Crystal, Symmetry, System, Method, Remark, Result
half-Heusler TiPtGe, F-43m, "Na substituting for Ge, 1 in 8", r²SCAN, "doubtful: the moment doesn't fit the electron count, so bands are partly filled on this k-mesh", net spin magnetization integrated over the cell 1.667 μ_B; largest single-site spin moment (m_max) 0.482 μ_B
RbCu2Br3, Cmcm, "neutral Cu_i, cell size N_atoms = 24", PBEsol, "doubtful: the moment doesn't fit the electron count, so bands are partly filled on this k-mesh", net spin magnetization integrated over the cell 0.789 μ_B; largest single-site spin moment (m_max) 0.145 μ_B
Sc3In2GaN6, Pm, "Cd substituting for Sc (site 3 of 3), 1 in 12", LDA, doubtful, net spin magnetization integrated over the cell 0.004 μ_B; largest single-site spin moment (m_max) 0.001 μ_B
Rb5AgSb2, R-3m, "neutral v_Sb, cell size N_atoms = 32", r²SCAN, "doubtful: the moment doesn't fit the electron count, so bands are partly filled on this k-mesh", net spin magnetization integrated over the cell 0.750 μ_B; largest single-site spin moment (m_max) 0.008 μ_B
L12 Pd3Sn, -, "Mn_Sn, on 1 of 8 sublattice sites", r²SCAN, "doubtful: the moment doesn't fit the electron count, so bands are partly filled on this k-mesh", net spin magnetization integrated over the cell 4.703 μ_B; largest single-site spin moment (m_max) 4.384 μ_B
scheelite-type BaWO4, I41/a, "Ag_W, on 1 of 4 sublattice sites", r²SCAN, -, net spin magnetization integrated over the cell 3 μ_B; largest single-site spin moment (m_max) 0.754 μ_B
Mg2Ac4Ni2O11N, P4/mmm, middle dopant pair, r2SCAN+rVV10, -, net spin magnetization integrated over the cell 2 μ_B; largest single-site spin moment (m_max) 0.591 μ_B
ScGa3Al3N7, Cm, "S substituting for N (site 3 of 7), 1 in 21", LDA, "doubtful: the moment doesn't fit the electron count, so bands are partly filled on this k-mesh", net spin magnetization integrated over the cell 0.889 μ_B; largest single-site spin moment (m_max) 0.223 μ_B
NaYO2, C2/c, "neutral v_Y (site 1 of 2), cell size N_atoms = 32", v2-sregTM, -, net spin magnetization integrated over the cell 3.012 μ_B; largest single-site spin moment (m_max) 0.398 μ_B
MoO3-II, -, "Gd_Mo, on 1 of 8 sublattice sites", rVV10, -, net spin magnetization integrated over the cell 4 μ_B; largest single-site spin moment (m_max) 6.748 μ_B
Mg2GaHg5Te8, P1, dopants on nearby sites, r²SCAN, doubtful, net spin magnetization integrated over the cell 0.500 μ_B; largest single-site spin moment (m_max) 0.067 μ_B; E_int of the pair (< 0 for attraction) 0.449 eV
Rb4AuBr3, Cmmm, "neutral v_Br (site 1 of 2), cell size N_atoms = 32", LDA, doubtful, net spin magnetization integrated over the cell 0.044 μ_B; largest single-site spin moment (m_max) 0.006 μ_B
GaAl5P5As, P3m1, "Zn_Al (site 4 of 5), on 1 of 20 sublattice sites", HSE06, doubtful, net spin magnetization integrated over the cell 0.000 μ_B; largest single-site spin moment (m_max) 0.000 μ_B
beta-FeSi2, -, "Ag_Fe (site 2 of 2), on 1 of 8 sublattice sites", PBEsol, doubtful, net spin magnetization integrated over the cell 0.235 μ_B; largest single-site spin moment (m_max) 0.066 μ_B
NaMn3O6, C2/m, "P substituting for O (site 1 of 2), 1 in 18", r²SCAN, -, net spin magnetization integrated over the cell 25 μ_B; largest single-site spin moment (m_max) 2.790 μ_B
wolframite-type ScTaO4, -, "Hf_Ta, 12.5% Hf-doped", OFR2, -, net spin magnetization integrated over the cell 0.997 μ_B; largest single-site spin moment (m_max) 0.119 μ_B
wurtzite MgTe, -, "P_Mg, on 1 of 24 sublattice sites", r2SCAN+D3(BJ), -, net spin magnetization integrated over the cell 1 μ_B; largest single-site spin moment (m_max) 0.494 μ_B
VPt3, Pm-3m, "W substituting for Pt, 1 in 24", PBEsol, doubtful, net spin magnetization integrated over the cell 8.98 μ_B
Hg2TeBr3, P21/c, "neutral Li_i, cell size N_atoms = 24", PBEsol+D3(BJ), -, net spin magnetization integrated over the cell 1 μ_B; largest single-site spin moment (m_max) 0.432 μ_B
Mg2LaNbN4, Pmn21, "Se substituting for N (site 3 of 3), 1 in 16", PBEsol, -, net spin magnetization integrated over the cell 0.926 μ_B; largest single-site spin moment (m_max) 0.177 μ_B
In2Ge2O7, Fd-3m, "Rh substituting for In, 1 in 8", LDA, -, net spin magnetization integrated over the cell 2 μ_B; largest single-site spin moment (m_max) 1.287 μ_B
orthorhombic ZnSiN2, -, "Co_Zn, on 1 of 8 sublattice sites", PBEsol, -, net spin magnetization integrated over the cell 3 μ_B; largest single-site spin moment (m_max) 2.262 μ_B
K2NiF4-type Ba2ZrO4, -, "Au_Zr, on 1 of 5 sublattice sites", r²SCAN, -, net spin magnetization integrated over the cell 1 μ_B; largest single-site spin moment (m_max) 0.420 μ_B
ordered PbS0.125Se0.875, Pmmm, "neutral v_Pb (site 4 of 4), cell size N_atoms = 32", BLYP, "doubtful: the moment doesn't fit the electron count, so bands are partly filled on this k-mesh", net spin magnetization integrated over the cell 0.715 μ_B; largest single-site spin moment (m_max) 0.051 μ_B